Simulation summary

Crystal	Space group	System	Theory	Result
AgCuAuBr4	I-4	-	DFT (PBEsol)	density of states within about 0.4 eV of the Fermi level 0.776 states/eV per atom
CoAgCu4	Amm2	1 + 1 superlattice	PBEsol+SOC	density of states within about 0.4 eV of the Fermi level 0.726 states/eV per atom; largest spin moment on one atom 1.432 μB; largest orbital moment on one atom, in size 0.095 μB
InPd2Ca2	#71	-	DFT (PBEsol)	density of states within about 0.4 eV of the Fermi level 0.531 states/eV per atom
Ta5VPdAu	Pmm2	1 + 1 superlattice	r2SCAN meta-GGA	density of states within about 0.4 eV of the Fermi level 0.886 states/eV per atom; spin polarisation near the Fermi level 17.36 %; largest spin moment on one atom 1.377 μB